Crystal & Space group & Functional & Bulk modulus K [GPa] \\
\hline
Cu2Au13 & P-1 & r²SCAN & 154 \\
Ti₃W₂O₁₀ & P2₁/c & r2SCAN+U & 242 \\
Co₃SeS₅ & P2₁ & r²SCAN & 111 \\
NaMg₇GeV₁₅O₃₂ & P1 & r2SCAN+U & 171 \\
Hf₉Ta₇N₂₄ & R3̄ & r²SCAN & 258 \\
Li2Cd3SnP4 & I-42m & r2SCAN+rVV10 & 63 \\
Pb₄LaTe₅ & I4/mmm & r²SCAN & 43 \\
Zr₂Pt₇Au & Amm2 & PBEsol & 242 \\
Cs3Sc7S12 & P31m & r2SCAN+rVV10 & 57 \\
RbCuSe & Cmcm & r2SCAN+rVV10 & 19 \\
Ti₁₃Nb₃As₁₂ & R3 & r²SCAN & 142 \\
SrLa₂Rh₄As₄ & Pmmm & r²SCAN & 102 \\